Computed values

| Crystal | Space group | Case | Functional | Result |
|---|---|---|---|---|
| MgCd2ZnTe4 | I-4 | (110) surface | HSE06, as a correction to r2SCAN+rVV10 | HSE06 depth of the valence band maximum below the vacuum level 5.90 eV; E_vac − E_C (HSE06) 3.76 eV |
| ReAl | P4/nmm | - | r2SCAN meta-GGA | magnetic moment per atom 0.00 μB per atom |
| La7Ir5 | C2/m | - | r2SCAN+rVV10 | E_form -0.69 eV atom⁻¹ |
| tetragonal Mo3Ba4O10 | I4/mmm, tetragonal | - | r2SCAN+U | magnetic moment per atom 0.00 μB per atom |